Calculated properties

hexagonal La2O3 (P-3m1), interstitial O, charge +1, spin 1/2, about Ci symmetry, nucleus: O with 4 La at 2.38 to 2.41 Å and 1 O at 2.60 Å, 2.6 Å from the atom with the most spin, mean of 2 alike / DD-PBE0 on HSE06 geometries (remark: this charge is never the stable one) / isotropic ¹⁷O HFCC: -4.39 MHz / ¹⁷O dipolar hyperfine coupling T (A∥ = a$_{iso}$ + 2T): -5.73 MHz / ¹⁷O quadrupole coupling constant: -0.41 MHz / spin-up minus spin-down electron count in the atom's Voronoi cell: 0.032 electrons
cubic diamond (C), complex of interstitial hydrogen and interstitial hydrogen, charge 0, atom: C with 1 H at 1.02 Å and 3 C at 1.50 Å, 1.0 Å from the defect / PBEsol ΔSCF on r²SCAN geometries (remark: such values missed their lab check; it made C-H's shift too negative) / C 1s core-level shift relative to the perfect crystal: -1.41 eV
gas-phase reaction CH3C(CH2)NCH2 → CH3CCH2 + CH2N / rev-vdW-DF2//PBE0-D3(BJ) (remark: not checked against measurements) / reaction enthalpy Δ$_r$H at T = 298 K: 351.2 kJ/mol
gaseous AlH2(CH3O), 10 Pa in 100 Pa of N2 / unimolecular rate theory on ωB97M-V//PBE0-D3(BJ) (remark: this method missed its lab check on main-group rates) / log10(k$_{tot}$/s⁻¹) for one-step unimolecular decomposition at 100 °C: -14.8 / log10(k$_{tot}$/s⁻¹) for one-step unimolecular decomposition at 200 °C: -8.6 / log10(k$_{tot}$/s⁻¹) for one-step unimolecular decomposition at 300 °C: -4.6 / log10(k$_{tot}$/s⁻¹) for one-step unimolecular decomposition at 400 °C: -2.0 / T at which k$_{uni}$,tot = 0.01 s⁻¹ (one-step decomposition): 400 °C
wurtzite-structure GaN containing 33.3 at.% calcium and 16.7 at.% tantalum relative to total cations, 0 GPa, Ga$_{24}$Ca$_{16}$Ta$_8$N$_{48}$ quasirandom supercell, single configuration / hybrid DFT (HSE06) (remark: not checked against measurements) / unit-cell dimension a: 3.468 Å / unit-cell parameter c: 5.405 Å
Mo single atom + V_S(top) in free-standing 1T-SnS$_2$ monolayer, in the ground-state configuration / r²SCAN+rVV10 / z coordinate relative to the sheet's mid-plane: -1.23 Å / net Bader charge of Mo: 1.10 e / Hirshfeld atomic spin moment, Mo: 0.00 μ_B / net spin moment: 0 μ_B / distance of closest approach between Mo and S atoms: 2.24 Å / distance of closest approach between Mo and Sn atoms: 2.75 Å
pair of neutral P and Sr atoms in vacuum, lowest unrestricted SCF solution located / scalar-relativistic r²SCAN / expectation value of the S² operator with the atoms 1.1 Å apart: 0.75 / expectation value of the S² operator with the atoms 1.2 Å apart: 0.75 / expectation value of the S² operator with the atoms 1.3 Å apart: 0.75 / expectation value of the S² operator with the atoms 1.4 Å apart: 0.75 / expectation value of the S² operator with the atoms 1.5 Å apart: 0.75 / expectation value of the S² operator with the atoms 1.6 Å apart: 0.75
alpha-quartz SiO$_2$, fluorine-on-oxygen substitution, charge -1, atom: F with 1 Si at 1.72 Å, part of the defect / r²SCAN ΔSCF (remark: such values missed their lab check, which had only other elements) / F 1s XPS chemical shift vs. F on the O site (q = +1): -7.15 eV / initial-state component of the F 1s XPS chemical shift, referenced to fluorine substituting for oxygen in the +1 charge state: -6.75 eV / final-state contribution to the F 1s core-level shift relative to F on the O site in charge state +1: -0.40 eV
Si (Fd-3m), Pt on Si's site at the perfect 60° dislocation, Burgers vector 1/2⟨110⟩, line along ⟨110⟩, glide plane (111), core structure: glide set, with a 5/7 ring and its core atoms paired along the line, one defect per 15.4 Å of line / DFT (r2SCAN) (remark: this method missed its lab check) / E$_b$ to the dislocation (E$_b$ > 0 attractive), E$_F$ − E$_{VBM}$ = 0.21 eV: 1.61 eV / E$_b$ to the dislocation (E$_b$ > 0 attractive), E$_F$ − E$_{VBM}$ = 0.34 eV: 1.65 eV
reaction CH3NH2* → CH3NH* + H* on γ-TiAl(110) / non-spin-polarized r²SCAN+rVV10//rev-vdW-DF2 in VASP (remark: the same calculation in rev-vdW-DF2 missed its lab check; these minima needn't be the lowest) / ΔE‡_fwd relative to the local minimum adjoining the TS on the reactant side: 1.052 eV / reverse E$_a$ from the product-side minimum next to the TS: 0.930 eV
splitting of SiH(SiH$_3$)$_2$⁺ in vacuum into neutral SiH$_3$SiH and the SiH$_3$ cation / ωB97M-V//ωB97X-D3(BJ) (remark: not checked against measurements) / dissociation energy at 0 K: 3.17 eV
monoclinic HfO$_2$ (P21/c) alloyed with C at 3.12% of the metal sites, 0 GPa, Hf$_{31}$CO$_{64}$ quasirandom supercell, single configuration / DFT (PBEsol) (remark: not checked against measurements) / average high-frequency dielectric constant ε$_∞$: 4.86
reaction Ru(PhEt)* → Ru* + PhEt* on Ru(0001), PhEt: ethylbenzene / rev-vdW-DF2 (remark: DFT didn't follow the whole path) / breaking Ru-C bond distance at the TS: 2.61 Å / magnitude of the TS imaginary frequency with the slab atoms held fixed: 57 cm-1 / total net Bader charge of the adsorbed species in the TS geometry: -0.47 e / ZPE correction to the forward barrier: -0.08 eV
unsupported 8-cation-layer ZrO$_2$ (100) slab cleaved from the tetragonal P42/nmc phase, indexing cell: 3.6 × 3.6 × 5.2 Å, surface substitution: 3 O by 2 N, substitutions per face: 1 per 37 Å² cell / one-shot HSE06 on r²SCAN+rVV10 orbitals and geometries (remark: not checked against measurements; it may have no barrier to the lower form; only metastable) / surface energy γ (mean of both faces, relative to the crystal and free NH3 and H2O at 0 K): 3.12 J m-2 / total energy referenced to the monoclinic (P21/c) bulk crystal and isolated NH$_3$ and H$_2$O at T = 0 K: 1007.1 meV per cation
an O vacancy near the interface of amorphous HfO2 on amorphous InGaZnO4, 0.7 Å into the amorphous InGaZnO4 from interface 1, at a site bonded to 1 Hf + 1 In + 1 Zn / hybrid DFT (HSE06) (remark: one site in one model; the glass itself may hold the carrier; a nearby site is lower; a lower state of another sort isn't counted; a lower structure may be missing; this method missed its lab check) / trap energy E$_T$ − E$_V$ for the +2/0 transition, with respect to the a-InGaZnO$_4$ valence band: 2.46 eV / E$_C$ − E$_t$ (+2/0, a-InGaZnO$_4$): 0.16 eV / trap energy E$_T$ − E$_V$ for the +2/0 transition, with respect to the a-HfO$_2$ valence band: 2.20 eV / E$_C$ − E$_t$ (+2/0, a-HfO$_2$): 3.35 eV
4H-SiC, complex of an aluminum-on-silicon substitution and interstitial oxygen, 4H polytype, charge 0, spin 1/2, on the quasi-cubic site of Si, about Cs symmetry, nucleus: C with 1 O at 1.37 Å, 2 Si at 1.82 Å and 1 Al at 2.36 Å, with the most spin / r²SCAN on HSE06 geometries (remark: in a test radical the isotropic part was over 25% off the all-electron value) / isotropic HFCC for ¹³C: 129 MHz / b(¹³C) (where A∥ = a + 2b): 68.7 MHz